Relaxed structures from a DFT study of interstitial O at the threading edge (a-type) dislocation in GaN (P63mc)

They can include metastable forms and reference structures, such as a clean host or a free molecule. Learned potentials proposed many of the starting structures, and made any amorphous part.

The defect in the dipole's cell (Ga340N340O, charge -1), relaxed in r2SCAN:
681
Lattice="27.1054 0 -0.0001 1.511 27.6512 -0.0001 0 0 10.3674" pbc="T T T"
Ga 17.974 9.807 0.002
Ga 21.075 9.773 0.002
Ga 14.911 9.944 0.001
Ga 24.166 9.851 0.002
Ga 27.195 10.045 0.001
Ga 11.896 10.13 0.001
Ga 19.519 12.543 0.003
Ga 22.581 12.565 0.003
Ga 16.496 12.694 0.001
Ga 25.589 12.765 0.001
Ga 13.501 12.896 0.001
Ga 1.446 13.055 0
Ga 10.527 13.123 0.001
Ga 4.453 13.263 0
Ga 7.515 13.284 0.001
Ga 21.039 15.252 0.004
Ga 18.051 15.423 0
Ga 24.021 15.467 0
Ga 15.076 15.663 0.002
Ga 26.984 15.766 0.002
Ga 12.079 15.862 0.003
Ga 2.897 15.972 0.003
Ga 9.047 16.014 0.004
Ga 5.97 16.054 0.003
Ga 19.645 18.083 -0.001
Ga 22.418 18.102 0
Ga 16.726 18.413 0.008
Ga 25.335 18.474 0.008
Ga 13.697 18.605 0.004
Ga 1.275 18.682 0.005
Ga 10.622 18.747 0.004
Ga 4.38 18.795 0.004
Ga 7.507 18.815 0.003
Ga 18.828 21.123 0
Ga 23.232 21.146 -0.001
Ga 15.563 21.29 0.005
Ga 26.513 21.336 0.005
Ga 12.334 21.449 0.001
Ga 2.66 21.49 0.001
Ga 9.116 21.543 0.001
Ga 5.894 21.559 0.001
Ga 21.032 23.698 0.001
Ga 19.348 26.494 0
Ga 22.719 26.496 0
Ga 15.944 26.659 -0.001
Ga 26.138 26.664 0
N 17.978 9.818 1.947
N 21.078 9.782 1.946
N 24.171 9.861 1.945
N 14.907 9.957 1.948
N 11.878 10.146 1.946
N 27.211 10.056 1.944
N 3.036 10.376 1.925
N 8.943 10.418 1.926
N 5.989 10.649 1.902
N 19.526 12.562 1.938
N 22.573 12.584 1.937
N 16.504 12.707 1.942
N 25.582 12.777 1.94
N 13.509 12.916 1.946
N 1.437 13.066 1.938
N 10.533 13.135 1.94
N 4.439 13.292 1.931
N 7.527 13.313 1.932
N 21.037 15.294 1.923
N 18.048 15.43 1.933
N 24.023 15.474 1.932
N 15.082 15.683 1.945
N 26.976 15.781 1.942
N 12.087 15.879 1.945
N 2.887 15.988 1.941
N 9.058 16.03 1.943
N 5.97 16.067 1.942
N 19.573 18.108 1.903
N 22.487 18.125 1.903
N 16.691 18.435 1.943
N 25.367 18.493 1.942
N 13.683 18.619 1.946
N 1.287 18.692 1.944
N 4.384 18.8 1.947
N 7.51 18.82 1.947
N 10.622 18.756 1.947
N 18.582 21.149 1.923
N 23.471 21.17 1.922
N 19.522 1.533 1.963
N 16.193 1.589 1.964
N 22.858 1.576 1.963
N 12.82 1.746 1.963
N 26.25 1.726 1.962
N 2.559 1.91 1.965
N 9.424 1.925 1.965
N 5.995 2.087 1.971
N 17.882 4.281 1.959
N 21.165 4.267 1.959
N 24.472 4.338 1.959
N 14.588 4.374 1.96
N 0.729 4.496 1.962
N 11.245 4.536 1.962
N 4.166 4.708 1.97
N 7.821 4.727 1.971
N 19.525 7.012 1.954
N 22.734 7.033 1.954
N 16.324 7.077 1.954
N 25.955 7.147 1.954
N 13.122 7.215 1.955
N 2.092 7.362 1.952
N 9.894 7.414 1.953
N 5.212 7.796 1.952
N 6.781 7.807 1.953
N 15.487 21.297 1.953
N 26.584 21.339 1.952
N 12.312 21.446 1.953
N 2.682 21.482 1.953
N 9.113 21.536 1.953
N 5.9 21.55 1.953
N 21.032 23.634 1.981
N 17.516 23.879 1.967
N 24.556 23.895 1.966
N 14.137 24.06 1.959
N 27.957 24.079 1.959
N 4.199 24.222 1.959
N 10.808 24.21 1.959
N 7.508 24.268 1.959
N 19.35 26.461 1.97
N 22.716 26.461 1.97
N 15.942 26.635 1.964
N 26.141 26.635 1.964
N 2.443 26.813 1.962
N 12.556 26.813 1.962
N 5.831 26.967 1.964
N 9.181 26.967 1.964
Ga 19.915 19.939 2.484
Ga 22.142 19.956 2.482
Ga 17.851 0.672 2.59
Ga 21.193 0.671 2.591
Ga 14.474 0.825 2.591
Ga 24.585 0.822 2.591
Ga 0.888 0.999 2.591
Ga 11.087 1.003 2.591
Ga 4.308 1.171 2.589
Ga 7.681 1.173 2.588
Ga 16.218 3.437 2.59
Ga 19.521 3.38 2.591
Ga 22.831 3.422 2.59
Ga 12.883 3.586 2.59
Ga 26.185 3.563 2.591
Ga 2.482 3.749 2.594
Ga 9.501 3.767 2.594
Ga 5.996 3.965 2.595
Ga 17.909 6.122 2.592
Ga 21.135 6.106 2.592
Ga 14.686 6.216 2.591
Ga 24.374 6.176 2.591
Ga 0.529 6.33 2.59
Ga 11.45 6.375 2.59
Ga 3.818 6.528 2.591
Ga 8.176 6.55 2.593
Ga 19.52 8.848 2.595
Ga 16.402 8.916 2.595
Ga 22.65 8.868 2.595
Ga 25.758 8.98 2.596
Ga 13.324 9.056 2.596
Ga 1.7 9.185 2.597
Ga 10.292 9.244 2.597
Ga 4.611 9.55 2.59
Ga 7.379 9.567 2.59
Ga 17.979 11.648 2.595
Ga 21.058 11.608 2.594
Ga 24.132 11.69 2.595
Ga 14.945 11.798 2.595
Ga 27.153 11.895 2.593
Ga 11.946 11.996 2.593
Ga 3.009 12.195 2.593
Ga 8.973 12.238 2.593
Ga 5.989 12.404 2.593
Ga 19.511 14.377 2.592
Ga 22.576 14.398 2.592
Ga 16.498 14.539 2.592
Ga 25.584 14.607 2.591
Ga 13.523 14.763 2.593
Ga 1.44 14.896 2.593
Ga 10.529 14.967 2.594
Ga 4.448 15.096 2.596
Ga 7.507 15.118 2.595
Ga 21.037 17.091 2.576
Ga 18.056 17.249 2.588
Ga 24.015 17.291 2.589
Ga 15.127 17.53 2.594
Ga 26.941 17.617 2.594
Ga 12.113 17.717 2.593
Ga 2.864 17.812 2.595
Ga 5.953 17.89 2.594
Ga 9.052 17.855 2.594
Ga 16.979 20.262 2.594
Ga 25.086 20.312 2.593
Ga 1.122 20.518 2.589
Ga 13.854 20.453 2.588
Ga 4.31 20.629 2.59
Ga 10.69 20.588 2.589
Ga 7.504 20.651 2.59
Ga 19.162 22.91 2.602
Ga 22.904 22.929 2.601
Ga 15.764 23.121 2.586
Ga 26.317 23.158 2.586
Ga 2.562 23.313 2.587
Ga 12.434 23.28 2.587
Ga 5.865 23.386 2.589
Ga 9.145 23.373 2.588
Ga 21.032 25.543 2.589
Ga 17.602 25.716 2.591
Ga 24.471 25.728 2.591
Ga 14.208 25.896 2.589
Ga 27.885 25.912 2.59
Ga 4.167 26.063 2.589
Ga 7.506 26.113 2.588
Ga 10.838 26.053 2.588
N 17.913 6.129 4.545
N 21.129 6.116 4.545
N 14.711 6.218 4.544
N 24.349 6.184 4.544
N 0.447 6.324 4.54
N 11.536 6.365 4.541
N 3.561 6.491 4.521
N 8.439 6.511 4.522
N 19.517 8.845 4.539
N 16.404 8.908 4.539
N 22.644 8.865 4.538
N 13.342 9.043 4.538
N 25.742 8.97 4.536
N 1.662 9.168 4.532
N 10.334 9.223 4.533
N 4.54 9.538 4.502
N 7.454 9.554 4.503
N 17.969 11.633 4.534
N 21.057 11.596 4.533
N 24.141 11.675 4.533
N 14.939 11.783 4.536
N 27.158 11.882 4.534
N 11.943 11.977 4.537
N 3.005 12.191 4.524
N 8.979 12.232 4.526
N 5.99 12.369 4.513
N 19.5 14.349 4.523
N 22.589 14.37 4.523
N 16.494 14.527 4.531
N 25.59 14.597 4.53
N 13.516 14.744 4.537
N 1.446 14.886 4.532
N 10.522 14.955 4.535
N 4.454 15.079 4.53
N 7.501 15.1 4.53
N 21.039 17.012 4.495
N 18.085 17.246 4.52
N 23.99 17.29 4.52
N 15.145 17.513 4.538
N 26.925 17.607 4.536
N 12.117 17.704 4.54
N 2.859 17.802 4.538
N 9.048 17.844 4.539
N 5.95 17.881 4.538
N 20.243 19.847 4.507
N 21.819 19.858 4.506
N 17.131 20.246 4.545
N 24.937 20.3 4.544
N 13.898 20.446 4.546
N 28.185 20.516 4.545
N 4.297 20.63 4.545
N 10.7 20.586 4.545
N 7.503 20.651 4.545
N 5.863 23.398 4.55
N 17.847 0.699 4.557
N 21.197 0.7 4.557
N 14.474 0.849 4.555
N 24.584 0.851 4.554
N 0.886 1.029 4.555
N 11.088 1.027 4.555
N 4.312 1.204 4.559
N 7.677 1.204 4.559
N 19.52 3.399 4.552
N 22.829 3.444 4.551
N 16.219 3.456 4.551
N 12.892 3.603 4.552
N 26.176 3.585 4.551
N 2.468 3.766 4.558
N 9.516 3.78 4.559
N 5.996 4.027 4.571
N 19.211 22.927 4.576
N 22.858 22.946 4.574
N 15.782 23.126 4.556
N 26.3 23.168 4.554
N 2.557 23.328 4.551
N 12.439 23.291 4.552
N 9.145 23.384 4.55
N 21.033 25.578 4.563
N 17.606 25.735 4.558
N 24.467 25.751 4.557
N 14.209 25.917 4.554
N 27.883 25.938 4.554
N 4.17 26.09 4.554
N 7.506 26.133 4.553
N 10.835 26.076 4.554
Ga 4.885 7.711 5.086
Ga 7.111 7.727 5.087
Ga 16.19 1.612 5.181
Ga 19.521 1.553 5.182
Ga 22.86 1.603 5.181
Ga 12.822 1.766 5.181
Ga 26.247 1.752 5.181
Ga 2.555 1.934 5.181
Ga 9.428 1.945 5.181
Ga 5.996 2.121 5.178
Ga 17.882 4.292 5.181
Ga 21.163 4.28 5.181
Ga 14.593 4.384 5.179
Ga 24.465 4.353 5.179
Ga 0.71 4.507 5.176
Ga 11.265 4.542 5.176
Ga 4.121 4.731 5.182
Ga 7.868 4.749 5.183
Ga 19.523 7.013 5.182
Ga 22.72 7.035 5.181
Ga 16.335 7.075 5.181
Ga 25.911 7.145 5.179
Ga 13.168 7.209 5.179
Ga 1.946 7.35 5.179
Ga 10.044 7.399 5.179
Ga 17.974 9.807 5.185
Ga 21.075 9.773 5.185
Ga 14.911 9.944 5.185
Ga 24.166 9.851 5.186
Ga 27.195 10.045 5.185
Ga 11.896 10.13 5.185
Ga 3.013 10.373 5.18
Ga 8.969 10.413 5.18
Ga 5.991 10.572 5.169
Ga 19.519 12.543 5.186
Ga 22.58 12.565 5.186
Ga 16.497 12.694 5.185
Ga 25.589 12.766 5.184
Ga 13.501 12.896 5.184
Ga 1.445 13.056 5.184
Ga 10.527 13.123 5.185
Ga 4.453 13.264 5.184
Ga 7.515 13.284 5.184
Ga 21.038 15.257 5.182
Ga 18.053 15.424 5.181
Ga 24.019 15.468 5.181
Ga 15.078 15.664 5.184
Ga 26.982 15.767 5.184
Ga 12.08 15.863 5.187
Ga 2.897 15.972 5.187
Ga 9.047 16.014 5.187
Ga 5.97 16.054 5.186
Ga 19.649 18.106 5.167
Ga 22.414 18.124 5.168
Ga 16.729 18.423 5.184
Ga 25.332 18.484 5.184
Ga 13.699 18.606 5.187
Ga 1.274 18.684 5.188
Ga 10.623 18.747 5.187
Ga 4.379 18.795 5.187
Ga 7.507 18.815 5.187
Ga 18.881 21.103 5.224
Ga 23.181 21.126 5.221
Ga 15.573 21.286 5.179
Ga 26.503 21.333 5.179
Ga 12.336 21.448 5.182
Ga 2.658 21.489 5.182
Ga 9.117 21.543 5.183
Ga 5.894 21.559 5.183
Ga 21.033 23.697 5.205
Ga 17.531 23.89 5.193
Ga 24.542 23.91 5.193
Ga 14.146 24.076 5.183
Ga 27.948 24.101 5.183
Ga 4.197 24.244 5.182
Ga 10.809 24.228 5.182
Ga 7.507 24.286 5.182
Ga 19.348 26.492 5.182
Ga 22.718 26.494 5.183
Ga 15.945 26.658 5.184
Ga 26.137 26.663 5.184
Ga 2.441 26.842 5.182
Ga 12.556 26.837 5.182
Ga 5.835 26.994 5.18
Ga 9.177 26.992 5.18
O 21.021 20.91 7.048
N 19.522 1.538 7.147
N 16.191 1.595 7.147
N 22.861 1.582 7.147
N 12.819 1.747 7.146
N 26.251 1.728 7.146
N 2.56 1.911 7.148
N 9.424 1.925 7.149
N 17.882 4.283 7.142
N 21.165 4.269 7.142
N 24.473 4.34 7.143
N 14.587 4.376 7.143
N 0.729 4.497 7.145
N 11.245 4.537 7.146
N 19.525 7.013 7.137
N 22.734 7.034 7.137
N 16.324 7.078 7.138
N 25.955 7.148 7.138
N 13.122 7.216 7.139
N 2.092 7.363 7.136
N 9.894 7.414 7.137
N 5.212 7.796 7.136
N 6.781 7.807 7.136
N 17.978 9.819 7.13
N 21.078 9.782 7.13
N 24.17 9.862 7.129
N 14.907 9.958 7.132
N 11.878 10.146 7.13
N 27.21 10.057 7.127
N 3.036 10.375 7.109
N 8.943 10.418 7.109
N 5.989 10.649 7.086
N 19.527 12.563 7.122
N 22.573 12.585 7.121
N 16.505 12.708 7.126
N 25.581 12.779 7.124
N 13.509 12.914 7.129
N 1.437 13.065 7.122
N 10.533 13.135 7.124
N 4.439 13.291 7.115
N 7.527 13.313 7.116
N 21.037 15.297 7.104
N 18.05 15.434 7.115
N 24.019 15.478 7.114
N 15.081 15.68 7.128
N 26.977 15.777 7.125
N 12.086 15.877 7.128
N 2.888 15.987 7.125
N 9.057 16.029 7.126
N 5.971 16.067 7.126
N 19.588 18.12 7.093
N 22.47 18.14 7.094
N 16.681 18.43 7.124
N 25.376 18.489 7.123
N 13.677 18.618 7.13
N 1.293 18.692 7.129
N 4.387 18.799 7.13
N 7.51 18.82 7.131
N 10.619 18.756 7.131
N 18.451 21.155 7.127
N 23.599 21.179 7.125
N 15.434 21.308 7.127
N 12.295 21.45 7.134
N 26.636 21.351 7.127
N 2.699 21.486 7.134
N 9.109 21.538 7.136
N 5.904 21.551 7.136
N 14.133 24.065 7.144
N 27.961 24.084 7.144
N 4.201 24.224 7.143
N 10.806 24.212 7.143
N 7.507 24.269 7.143
N 15.941 26.637 7.148
N 26.142 26.638 7.148
N 2.444 26.815 7.145
N 12.555 26.815 7.146
N 5.832 26.968 7.148
N 9.18 26.968 7.148
N 5.995 2.088 7.155
N 4.166 4.708 7.154
N 7.821 4.727 7.154
N 21.034 23.702 7.172
N 17.517 23.884 7.154
N 24.558 23.901 7.153
N 19.346 26.476 7.153
N 22.721 26.477 7.153
Ga 17.848 0.68 7.774
Ga 21.196 0.679 7.774
Ga 14.473 0.826 7.774
Ga 24.585 0.824 7.774
Ga 0.888 1.001 7.775
Ga 11.086 1.004 7.775
Ga 4.308 1.172 7.772
Ga 7.681 1.173 7.772
Ga 16.217 3.44 7.774
Ga 19.521 3.382 7.774
Ga 22.832 3.425 7.774
Ga 12.883 3.587 7.774
Ga 26.185 3.565 7.774
Ga 2.483 3.75 7.778
Ga 9.5 3.768 7.778
Ga 5.996 3.966 7.779
Ga 17.909 6.123 7.776
Ga 21.136 6.108 7.775
Ga 14.686 6.217 7.775
Ga 24.375 6.177 7.775
Ga 0.529 6.331 7.774
Ga 11.45 6.376 7.774
Ga 3.818 6.528 7.775
Ga 8.176 6.55 7.776
Ga 19.52 8.849 7.778
Ga 16.402 8.916 7.779
Ga 22.65 8.869 7.779
Ga 25.758 8.981 7.779
Ga 13.324 9.057 7.779
Ga 1.7 9.185 7.78
Ga 10.292 9.244 7.78
Ga 4.611 9.55 7.774
Ga 7.379 9.567 7.774
Ga 17.979 11.649 7.779
Ga 21.058 11.608 7.778
Ga 24.132 11.691 7.778
Ga 14.946 11.799 7.778
Ga 27.152 11.896 7.777
Ga 11.946 11.995 7.777
Ga 3.009 12.194 7.777
Ga 8.973 12.238 7.777
Ga 5.989 12.403 7.777
Ga 19.512 14.377 7.776
Ga 22.575 14.398 7.775
Ga 16.499 14.54 7.775
Ga 25.583 14.609 7.774
Ga 13.521 14.761 7.776
Ga 1.441 14.894 7.777
Ga 10.528 14.966 7.777
Ga 4.449 15.095 7.779
Ga 7.507 15.117 7.779
Ga 21.036 17.084 7.766
Ga 18.051 17.248 7.765
Ga 24.019 17.291 7.765
Ga 15.119 17.524 7.776
Ga 26.948 17.612 7.776
Ga 12.109 17.715 7.777
Ga 2.867 17.81 7.778
Ga 5.954 17.888 7.778
Ga 9.05 17.854 7.778
Ga 19.711 19.901 7.757
Ga 22.346 19.921 7.758
Ga 16.891 20.263 7.778
Ga 25.172 20.315 7.778
Ga 1.15 20.52 7.773
Ga 13.825 20.454 7.772
Ga 4.318 20.629 7.774
Ga 10.68 20.589 7.774
Ga 7.504 20.651 7.774
Ga 19.19 22.886 7.76
Ga 22.88 22.91 7.76
Ga 15.764 23.123 7.765
Ga 26.318 23.162 7.765
Ga 2.565 23.315 7.77
Ga 12.431 23.282 7.77
Ga 5.866 23.387 7.772
Ga 9.144 23.374 7.772
Ga 21.033 25.57 7.774
Ga 17.605 25.717 7.772
Ga 24.469 25.731 7.772
Ga 14.207 25.898 7.772
Ga 27.886 25.915 7.773
Ga 4.168 26.065 7.772
Ga 7.506 26.114 7.772
Ga 10.838 26.054 7.772
N 17.847 0.701 9.742
N 21.197 0.702 9.742
N 14.473 0.85 9.738
N 24.584 0.852 9.738
N 0.886 1.029 9.739
N 11.088 1.027 9.739
N 4.312 1.204 9.743
N 7.677 1.204 9.743
N 19.52 3.399 9.736
N 22.829 3.445 9.735
N 16.219 3.456 9.735
N 12.892 3.603 9.735
N 26.176 3.585 9.735
N 2.468 3.766 9.742
N 9.516 3.78 9.742
N 17.913 6.13 9.729
N 21.129 6.116 9.729
N 14.711 6.218 9.728
N 24.349 6.184 9.727
N 0.447 6.325 9.724
N 11.536 6.365 9.724
N 3.561 6.491 9.705
N 8.439 6.511 9.705
N 19.517 8.845 9.723
N 16.404 8.908 9.722
N 22.644 8.865 9.722
N 13.342 9.043 9.721
N 25.742 8.971 9.72
N 1.662 9.168 9.716
N 10.334 9.223 9.717
N 4.54 9.538 9.686
N 7.454 9.554 9.687
N 17.969 11.633 9.717
N 21.057 11.597 9.717
N 24.141 11.675 9.716
N 14.939 11.783 9.72
N 27.158 11.882 9.717
N 11.943 11.977 9.721
N 3.005 12.19 9.708
N 8.979 12.232 9.709
N 5.99 12.369 9.697
N 19.5 14.349 9.707
N 22.589 14.371 9.706
N 16.493 14.527 9.714
N 25.591 14.597 9.713
N 13.515 14.743 9.721
N 1.447 14.885 9.716
N 10.522 14.955 9.718
N 4.455 15.079 9.713
N 7.501 15.1 9.714
N 21.038 17.009 9.678
N 18.082 17.245 9.694
N 23.993 17.289 9.694
N 15.143 17.512 9.721
N 26.927 17.605 9.719
N 12.116 17.704 9.724
N 2.86 17.801 9.721
N 9.048 17.844 9.723
N 5.95 17.881 9.722
N 20.239 19.847 9.677
N 21.819 19.858 9.678
N 17.114 20.24 9.733
N 24.955 20.295 9.732
N 13.895 20.446 9.733
N 28.188 20.516 9.731
N 4.298 20.63 9.73
N 10.699 20.586 9.73
N 7.503 20.651 9.729
N 19.212 22.929 9.74
N 22.858 22.95 9.739
N 15.782 23.124 9.738
N 26.3 23.166 9.737
N 2.557 23.328 9.735
N 12.438 23.29 9.735
N 5.863 23.398 9.734
N 9.145 23.384 9.734
N 17.606 25.738 9.742
N 24.467 25.755 9.741
N 14.209 25.917 9.738
N 27.883 25.939 9.738
N 4.17 26.09 9.738
N 7.506 26.133 9.737
N 10.835 26.076 9.738
N 5.996 4.028 9.755
N 21.033 25.583 9.755
Ga 4.885 7.711 10.27
Ga 7.111 7.727 10.271
Ga 16.19 1.612 10.365
Ga 19.521 1.554 10.365
Ga 22.86 1.603 10.365
Ga 12.822 1.767 10.365
Ga 26.247 1.752 10.365
Ga 2.555 1.934 10.365
Ga 9.428 1.945 10.364
Ga 5.996 2.121 10.362
Ga 17.882 4.292 10.364
Ga 21.163 4.28 10.364
Ga 14.593 4.384 10.362
Ga 24.466 4.353 10.363
Ga 0.71 4.507 10.36
Ga 11.265 4.543 10.36
Ga 4.121 4.731 10.366
Ga 7.868 4.749 10.366
Ga 19.523 7.013 10.366
Ga 22.72 7.035 10.365
Ga 16.335 7.075 10.365
Ga 25.911 7.145 10.363
Ga 13.168 7.209 10.362
Ga 1.946 7.35 10.363
Ga 10.044 7.399 10.363
Ga 3.013 10.373 10.364
Ga 8.969 10.413 10.364
Ga 5.991 10.572 10.353
Ga 17.531 23.894 10.365
Ga 24.543 23.914 10.366
Ga 14.145 24.077 10.365
Ga 27.948 24.101 10.365
Ga 4.197 24.244 10.365
Ga 10.809 24.228 10.365
Ga 7.507 24.286 10.366
Ga 2.442 26.842 10.366
Ga 12.556 26.838 10.366
Ga 5.835 26.994 10.364
Ga 9.177 26.992 10.364
